## InGaZnO4 quenched into the amorphous state at 270 K ps⁻¹, O atom (bonded to 1 In, 1 Ga and 1 Zn; 3.27 Å from the defect) at an O vacancy holding two H (charge +2; as one H on metal and a hydroxyl; the missing O was bonded to 2 Ga and 1 Zn; nearest metals Ga at 1.8 Å, Zn at 1.9 Å, Ga at 2.4 Å, In at 2.8 Å and Zn at 3.6 Å)
r²SCAN results
remark: such values missed their lab check; a learned potential made the glass; includes a lasting rearrangement of the glass
¹⁷O quadrupole coupling constant (C_Q): 4.54 MHz
quadrupolar asymmetry: 0.67